Simulation summary

diamond-cubic germanium (Fd-3m, #227), Pt_Ge, charge-neutral
functional: HSE06 (partly with r²SCAN force constants) + T-matrix
remark: not checked against measurements; rough, as its electronic state depends on the k-points; rough, as an atom is too loosely held to be harmonic; the force constants are rough
resonant phonon-scattering frequency: 0.33 THz

an isolated pair of neutral H and Pb atoms, lowest electronic state found, relative to the separate atoms
functional: scalar-relativistic MP2
remark: not checked against measurements; lacks spin-orbit coupling, which matters here
interaction energy (0.45 Å apart): 199.3 eV
interaction energy (0.5 Å apart): 146.8 eV
interaction energy (0.6 Å apart): 83.37 eV
interaction energy (0.7 Å apart): 49.66 eV
interaction energy (0.8 Å apart): 30.48 eV
interaction energy (0.9 Å apart): 18.75 eV

InGaZnO4 (amorphous, quench rate = 270 K/ps), O atom (bonded to 1 In and 2 Ga; 3.39 Å from the defect) at an O vacancy holding one H (charge +1; as H on metal; the missing O was bonded to 1 In, 1 Ga and 2 Zn; nearest metals Ga at 1.9 Å, Zn at 2.0 Å, In at 2.1 Å, Zn at 2.6 Å and Ga at 3.5 Å)
functional: LAK on r²SCAN geometries
remark: such values missed their lab check; a learned potential made the glass
quadrupole coupling C_Q of ¹⁷O: 4.55 MHz

amorphous In-Ga-Zn-O (In:Ga:Zn = 1:3:6), O atom (bonded to 4 Zn; 3.58 Å from the defect) at interstitial H (charge -1; as a hydroxyl; nearest metals Ga at 2.4 Å, Zn at 2.5 Å, Zn at 2.6 Å, Zn at 2.7 Å and Ga at 2.9 Å)
functional: r2SCAN meta-GGA
remark: such values missed their lab check; a learned potential made the glass; metals trap two of the electrons, and in HSE06 such forms are almost never as stable as charge +1; includes a lasting rearrangement of the glass
quadrupole coupling C_Q of ¹⁷O: 0.70 MHz
field-gradient asymmetry η: 0.68

clean Ir(100) surface after uptake of 6.8 H atoms/nm², 1.18 nm² surface cell
functional: r²SCAN+rVV10
remark: from a provisional projection
mean ICOHP of the intact back bonds to Ir before the modification (surface Ir bonded to 1 H of the added atoms): -1.62 eV
mean ICOHP of the intact back bonds to Ir after the modification (surface Ir bonded to 1 H of the added atoms): -1.53 eV

Pd/Pd(100), single adatom
functional: RPBE
remark: the same calculation in r2SCAN+rVV10 missed its lab check on barriers; the slab's magnetism may be an artefact
hopping diffusion barrier in the easiest direction: 0.659 eV
barrier for exchange with a surface atom: 0.843 eV

gaseous LaCp2(NEtMe)
functional: PBE0-D3(BJ)
shortest La-C distance (centre to ligand): 2.781 Å
longest La-C distance (centre to ligand): 2.861 Å
La-N distance (centre to ligand): 2.264 Å
intrinsic atomic orbital charge on the central La: 1.14 e
Bader charge on the central La: 1.92 e

LiF(100) facet, reaction Li(OCH3)* → Li vacancy + Li(OCH3)(g) at a top Li atom (originally bonded to 5 F), 1.18 nm² surface cell
functional: ωB97M-V//r²SCAN+rVV10
remark: not checked against measurements
desorption energy of the etch product: 3.80 eV

gas-phase dissociative electron attachment e⁻ + tBuCOOH → tBu + HOCO⁻, parent molecule: pivalic acid
functional: r²SCAN-D4//ωB97X-D3(BJ)
remark: not checked against measurements
thermochemical threshold energy at 0 K: 2.19 eV

acetylacetone (enol) adsorbed on bare bixbyite Y2O3(111), molecular adsorbate, areal density 0.52 nm⁻²
functional: r²SCAN+rVV10
remark: at best metastable, as a reacted form is lower in r2SCAN+rVV10
adsorption energy (negative if bound): -2.37 eV

silicon-I, F_i-Sb_Si, charge 0, C3v symmetry, local vibrational mode: the only one, mainly a stretch of Si-F
functional: HSE06 at r²SCAN's lattice
harmonic wavenumber (64-site cell, one k-point): 538 cm-1

vapor-phase elimination of atomic Br from PHBr to give PH
functional: ωB97M-V//ωB97X-D3(BJ)
remark: not checked against measurements
bond dissociation energy at 0 K: 2.73 eV